With HSE06, we obtain for a neutral Ta-on-Ti antisite (site 2 of 3) in Ti3Ta2NbRu6 in I4mm (24-atom cell) a D(E) averaged from about 0.4 eV below to about 0.4 eV above EF of 0.792 states/eV per atom.
Calculations on Te substituting for Se (next to 3 Mo) in NbMo3S4Se4 in Pmm2 (1 in 8) with r²SCAN+D3(BJ) yield a D(E) averaged from about 0.4 eV below to about 0.4 eV above EF of 0.317 states/eV per atom.
With PBEsol, we obtain for Hf on the Zr site (14-fold site) in Zr4In2N in I41/amd, no. 141 (sublattice concentration 1/16) a D(E) averaged from about 0.4 eV below to about 0.4 eV above EF of 0.620 states/eV per atom.
Calculations on S substituting for N in Sr6AuN in C2/m (1 in 4) with HSE06 yield a D(E) averaged from about 0.4 eV below to about 0.4 eV above EF of 0.641 states/eV per atom.
With HSE06, we obtain for Ge substituting for Bi (8-fold site) in MgLa3Bi5 in P63/mcm (1 in 20) a D(E) averaged from about 0.4 eV below to about 0.4 eV above EF of 0.506 states/eV per atom.
Calculations on a neutral O-site vacancy in Ba5Bi3O in Fmmm, no. 69 (36-atom host supercell) with r²SCAN yield a D(E) averaged from about 0.4 eV below to about 0.4 eV above EF of 0.222 states/eV per atom.
Calculations on Hg on the Ga site (3-fold site) in Ga2AlN2P in P63mc, no. 186 (dopant: Hg, 6.25%) with LDA yield a D(E) averaged from about 0.4 eV below to about 0.4 eV above EF of 0.059 states/eV per atom.
With LDA, we obtain for As on the Ge site (site 1 of 3) in La2Ni3AlGe4 in C222, no. 21 (sublattice concentration 1/12) a D(E) averaged from about 0.4 eV below to about 0.4 eV above EF of 0.430 states/eV per atom.
With PBEsol, we obtain for Al substituting for In (site 2 of 2) in Mg12RhIn3 in P4/mmm (16.7% Al) a D(E) averaged from about 0.4 eV below to about 0.4 eV above EF of 0.439 states/eV per atom.
Calculations on Mo substituting for Cr in Cr2Mn3Al in P4/mmm (1 in 8) with HSE12 yield a D(E) averaged from about 0.4 eV below to about 0.4 eV above EF of 0.207 states/eV per atom.
With r²SCAN+rVV10, we obtain for Ag13In3 in Amm2, no. 38 (remark: doubtful) a D(E) averaged from about 0.4 eV below to about 0.4 eV above EF of 0.249 states/eV per atom.
With r²SCAN, we obtain for Al substituting for Ge (site 3 of 3) in Sr2Pt3AgGe4 in C222 (1 in 12) a D(E) averaged from about 0.4 eV below to about 0.4 eV above EF of 0.431 states/eV per atom.
Calculations on Os3O6Br5Cl in Fmm2, no. 42 with r²SCAN+D3(BJ) (remark: doubtful: the average over energy may be far from the value at the Fermi level itself, and can even change the other way) yield a D(E) averaged from about 0.4 eV below to about 0.4 eV above EF of 0.668 states/eV per atom.
With LDA, we obtain for K on the Sr site in SrMg6Ag2 in P4/mmm, no. 123 (sublattice concentration 1/4) a D(E) averaged from about 0.4 eV below to about 0.4 eV above EF of 0.403 states/eV per atom.
With PBEsol, we obtain for a neutral Sn-site vacancy (next to 12 Ag) in Ag11CuSn3Sb in Pmm2, no. 25 (32-atom host supercell) a D(E) averaged from about 0.4 eV below to about 0.4 eV above EF of 0.287 states/eV per atom.
With LDA, we obtain for Cu on the Si site in gupeiite (triiron silicide) (dopant: Cu, 25%) a D(E) averaged from about 0.4 eV below to about 0.4 eV above EF of 1.131 states/eV per atom, a spin polarization near the Fermi level of 11.91 %, a net spin magnetisation per cell of 19.06 Bohr magnetons and a largest on-site spin moment of 2.357 Bohr magnetons.
With r²SCAN, we obtain for neutral He at an interstitial site in YRhAl5 in P4/mmm, no. 123 (56-atom host supercell) (remark: doubtful) a D(E) averaged from about 0.4 eV below to about 0.4 eV above EF of 0.227 states/eV per atom.
Calculations on neutral Zr on the Pd site (site 2 of 5) in ZrPd14In in P4/mmm, no. 123 (32-atom host supercell) with r²SCAN+D3(BJ)-ATM yield a D(E) averaged from about 0.4 eV below to about 0.4 eV above EF of 0.797 states/eV per atom.
With r²SCAN+D3(BJ), we obtain for Y4PSe2S in P2/m, no. 10 a D(E) averaged from about 0.4 eV below to about 0.4 eV above EF of 0.358 states/eV per atom.
With BEEF-vdW, we obtain for YMnPt6 in P4/mmm, no. 123 a D(E) averaged from about 0.4 eV below to about 0.4 eV above EF of 0.751 states/eV per atom, a spin polarization near the Fermi level of 9.84 % and a largest on-site spin moment of 3.894 Bohr magnetons.
Calculations on V3AlN in Cmcm, no. 63 with HISS yield a D(E) averaged from about 0.4 eV below to about 0.4 eV above EF of 0.421 states/eV per atom.
With HSE06, we obtain for neutral Au on the Sn site (site 1 of 3) in Au4Ga3Sn3 in P3m1, no. 156 (40-atom host supercell) a D(E) averaged from about 0.4 eV below to about 0.4 eV above EF of 0.316 states/eV per atom.
With HSE06, we obtain for Ra2SrPtO6 in Fm-3m, no. 225 (remark: doubtful: the cells may be in different spin or electronic states, so their differences needn't come from the stated change) a D(E) averaged from about 0.4 eV below to about 0.4 eV above EF of 0.624 states/eV per atom.
With LDA, we obtain for Pd2Au3In8 in Cmmm, no. 65 a D(E) averaged from about 0.4 eV below to about 0.4 eV above EF of 0.367 states/eV per atom.
Calculations on Ni4GeSi3 in Pmn21, no. 31 with PBEsol yield a D(E) averaged from about 0.4 eV below to about 0.4 eV above EF of 0.285 states/eV per atom.
Calculations on a neutral La-site vacancy in lanthanum titanium trioxide in P-1, no. 2 (30-atom host supercell) with HSE06 yield a D(E) averaged from about 0.4 eV below to about 0.4 eV above EF of 0.115 states/eV per atom.
With PBEsol, we obtain for WMo4Ge10 in Fmmm, no. 69 a D(E) averaged from about 0.4 eV below to about 0.4 eV above EF of 0.258 states/eV per atom, a G_VRH of 146.4 GPa, a Young's modulus E in the Hill approximation of 346.6 GPa, a Poisson's ratio from the Hill-averaged bulk and shear moduli of 0.184, a longitudinal wave velocity of the polycrystalline aggregate of 6.258 km/s and a transverse sound velocity vt of the polycrystalline aggregate of 3.896 km/s.
With HSE06, we obtain for a neutral Zr-on-Ir antisite in ZrNbMoIr in F-43m (32-atom cell) a D(E) averaged from about 0.4 eV below to about 0.4 eV above EF of 0.368 states/eV per atom.
Calculations on Sn substituting for Ga (site 1 of 3) in Ga3Al5N7As in Cm (1 in 6) with r²SCAN-L yield a D(E) averaged from about 0.4 eV below to about 0.4 eV above EF of 0.077 states/eV per atom.
Calculations on Ba3SrZn8Al2Sn6 in Fmm2, no. 42 with HSE06 (remark: doubtful) yield a D(E) averaged from about 0.4 eV below to about 0.4 eV above EF of 0.197 states/eV per atom.
Calculations on IrPt2Al3 in I4/mmm with PBEsol yield a D(E) averaged from about 0.4 eV below to about 0.4 eV above EF of 0.231 states/eV per atom.
Calculations on a neutral Ni vacancy (8-fold site) in Pt2Ni3Al5 in P4/mmm (40-atom cell) with r²SCAN yield a D(E) averaged from about 0.4 eV below to about 0.4 eV above EF of 0.384 states/eV per atom.